First-principles data

Q: What does r2SCAN+U give for Eu2IrPd in Fm-3m?
A: The energy of the trivalent state relative to the divalent state is -0.02 eV per ion and the (V_divalent − V_trivalent)/V_divalent is 5.5 %.